ordered PbSnTe<sub>0.5</sub>Se<sub>1.5</sub> (Cm) by rev-vdW-DF2 (remark: doubtful: the cell and its end members may not have kept one structure) => energy relative to the composition-weighted average of PbSnSe<sub>2</sub> and PbSnTe<sub>2</sub> in their P21/m forms 27.87 meV per atom
ordered PbSnTe<sub>1.25</sub>Se<sub>0.75</sub> (Cm) by HSE (remark: doubtful: it includes the strain energy of another functional's geometry) => energy relative to the composition-weighted average of PbSnSe<sub>2</sub> and PbSnTe<sub>2</sub> in their P21/m forms 34.46 meV per atom